Calculated properties

osmium (P6<sub>3</sub>/mmc, No. 194), free-standing [10-10] nanowire (d = 0.55 nm), 8-atom repeat unit
functional: PBEsol on rescaled r2SCAN geometries
remark: this method missed its lab check on elements' work functions
work function: 4.77 eV

bare Ir(111) following sulfur adsorption, 5.2 × 10¹⁴ cm⁻² S added, A = 0.76 nm² per surface cell
functional: RPBE//r2SCAN+rVV10
remark: r2SCAN+rVV10 missed its lab check on level shifts
work function: 4.87 eV
change in work function from the unmodified surface: -0.49 eV

zirconium nitride (Fm-3m, No. 225), free-standing [110] nanowire (d = 0.81 nm), modeled as a periodic Zr<sub>7</sub>N<sub>7</sub> cell of 14 atoms
functional: r2SCAN
remark: this method missed its lab check on elements' work functions; magnetic here, unlike the bulk, perhaps spuriously
work function: 3.52 eV

initially bare Al(110), after adsorbing 13.3 O per nm², 0.90 nm² cell
functional: r2SCAN+rVV10
remark: a rebuilt layer, which a real surface needn't reach; this method missed its lab check on level shifts
work function: 4.38 eV
change in work function from the unmodified surface: 0.20 eV

MoSi2 (I4/mmm), free-standing 0.78 nm thick (001) film, 6 atomic layers, both faces Si-terminated and cut 1.29 Å above the next Mo layer
functional: PBEsol on rescaled r2SCAN geometries
remark: this method missed its lab check on elements' work functions
work function: 4.48 eV

an adlayer of CH on Ni/Si-terminated NiSi(010) (axes b < a < c), 1.16 nm² cell
functional: rev-vdW-DF2
work function (0.9 per nm²): 4.89 eV
mean Bader charge per adsorbate (0.9 per nm²): -1.55 e
work function (3.5 per nm²): 4.52 eV
mean Bader charge per adsorbate (3.5 per nm²): -1.59 e
work function (5.2 per nm²): 4.46 eV
mean Bader charge per adsorbate (5.2 per nm²): -1.66 e

one Li atom on free-standing graphene with a six-atom hole (one ring), where it lands, in a periodic sheet of 66 atoms
functional: r2SCAN+rVV10
work function (on the atom's side): 4.35 eV

fully strained (unrelaxed in-plane) epitaxial Mo layer on V(110), overlayer coverage Θ = 1 monolayer
functional: r2SCAN+rVV10
remark: the slab's magnetism may be an artefact
work function: 4.85 eV
shortest distance from the first layer to substrate V: 2.62 Å
Bader charge per atom of the first layer: -0.31 e
magnitude of the top layer's Hirshfeld spin moment per atom: 0.00 μB
top layer's d-band centre relative to the Fermi level: -0.05 eV

NO adsorbed on Ru(0001), lateral cell area: 1.02 nm²
functional: rev-vdW-DF2
work function (1.0 per nm²): 5.58 eV
mean Bader charge per adsorbate (1.0 per nm²): -0.66 e
work function (3.9 per nm²): 6.16 eV
mean Bader charge per adsorbate (3.9 per nm²): -0.58 e
work function (7.9 per nm²): 6.49 eV
mean Bader charge per adsorbate (7.9 per nm²): -0.50 e

niobium arsenide (I4<sub>1</sub>md, No. 109), free-standing (001) nanofilm (thickness 0.59 nm), 4 atomic planes, different top and bottom terminations (top: Nb), ordered array of 8.3 O adatoms per nm² on the upper surface
functional: PBEsol on rescaled r2SCAN geometries
remark: this method missed its lab check on elements' work functions
work function (mean of the top and bottom faces): 5.19 eV

clean Cu(111), full inhibitor layer of (dimethylamino)dimethyl(octyl)silane (bound by SiMe2(nOct)(NMe2) → SiC12H28N* + ½ H2), 1.48 nm² surface unit cell, packing density 1.3 molecules/nm²
functional: r2SCAN+rVV10
work function: 3.48 eV

an adlayer of CH2CHCH2 on Mo(321), 1.11 nm² cell
functional: rev-vdW-DF2
work function (0.9 per nm²): 4.16 eV
mean Bader charge per adsorbate (0.9 per nm²): -0.67 e
work function (1.8 per nm²): 3.95 eV
mean Bader charge per adsorbate (1.8 per nm²): -0.71 e
work function (2.7 per nm²): 3.60 eV
mean Bader charge per adsorbate (2.7 per nm²): -0.91 e

one Ti atom on suspended graphene containing a single C vacancy, adsorption minimum, periodically repeated 71-atom sheet
functional: r2SCAN+rVV10
work function (on the atom's side): 3.50 eV

pseudomorphic molybdenum on a single layer of MoS<sub>2</sub>, overlayer coverage Θ = 1 monolayer
functional: r2SCAN+rVV10
work function: 4.41 eV
shortest distance from the first layer to substrate S: 2.31 Å
Bader charge per atom of the first layer: 0.55 e
magnitude of the top layer's Hirshfeld spin moment per atom: 0.00 μB
top layer's d-band centre relative to the Fermi level: -0.40 eV

scandium trialuminide (Pm-3m, No. 221), free-standing (100) nanofilm (thickness 0.61 nm), 3 atomic planes, Al termination on each side, ordered N adsorption on the top surface at 6 atoms nm⁻²
functional: PBEsol on rescaled r2SCAN geometries
remark: this method missed its lab check on elements' work functions
work function (mean of the top and bottom faces): 4.34 eV

atomic C adlayer on Al/Ru-terminated RuAl(110), lateral cell area: 1.01 nm²
functional: rev-vdW-DF2
remark: lies above a mixture of thinner and denser layers in rev-vdW-DF2
work function (9.9 per nm²): 5.51 eV
mean Bader charge per adsorbate (9.9 per nm²): -1.04 e

an adlayer of CO on Rh(211), 1.07 nm² cell
functional: rev-vdW-DF2
remark: at best metastable in rev-vdW-DF2; a forced packing, past saturation; may be far too high, as forms that rebuild the surface were set aside
work function (17.8 per nm²): 6.73 eV
mean Bader charge per adsorbate (17.8 per nm²): -0.16 e

an adlayer of atomic N on Si-terminated IrSi(011) (axes b < a < c), 1.57 nm² cell
functional: rev-vdW-DF2
remark: the surface itself rearranges; the thin slab's top layer has slid
work function (10.8 per nm²): 5.53 eV
mean Bader charge per adsorbate (10.8 per nm²): -1.72 e

single Li atom on free-standing monolayer 1H-TaS<sub>2</sub> with one S of the top layer substituted by O, adsorption from the upper side, 48 sheet atoms per supercell
functional: rev-vdW-DF2
work function (on the atom's side): 5.55 eV

P adatom layer on the Al-terminated (001) face of the θ phase, CuAl<sub>2</sub>, lateral cell area: 1.46 nm²
functional: rev-vdW-DF2
work function (0.7 per nm²): 4.34 eV
mean Bader charge per adsorbate (0.7 per nm²): -1.84 e

fully strained (unrelaxed in-plane) epitaxial Pd layer on V(110), 3 monolayers
functional: r2SCAN+rVV10
remark: the slab's magnetism may be an artefact
work function: 5.30 eV
shortest distance from the first layer to substrate V: 2.59 Å
Bader charge per atom of the first layer: -0.38 e
magnitude of the top layer's Hirshfeld spin moment per atom: 0.00 μB
top layer's d-band centre relative to the Fermi level: -1.94 eV

cobalt aluminide (Pm-3m, No. 221), free-standing (110) nanofilm (thickness 0.8 nm), 4 layers of atoms, upper face decorated with ordered chlorine adatoms at an areal density of 8.9 nm⁻²
functional: PBEsol
remark: this method missed its lab check on elements' work functions
work function (mean of the top and bottom faces): 4.95 eV

atomic N overlayer on Si-terminated TiSi<sub>2</sub>(111), Strukturbericht type C54, lateral cell area: 1.36 nm²
functional: rev-vdW-DF2
remark: the surface itself rearranges; at best metastable in rev-vdW-DF2; lies above a mixture of thinner and denser layers in rev-vdW-DF2
work function (11.0 per nm²): 4.95 eV
mean Bader charge per adsorbate (11.0 per nm²): -2.01 e

atomic Si adsorbed on Si-terminated NbSi<sub>2</sub>(10-12), lateral cell area: 1.53 nm²
functional: rev-vdW-DF2
work function (11.7 per nm²): 4.70 eV
mean Bader charge per adsorbate (11.7 per nm²): -0.05 e
work function (13.7 per nm²): 4.68 eV
mean Bader charge per adsorbate (13.7 per nm²): -0.04 e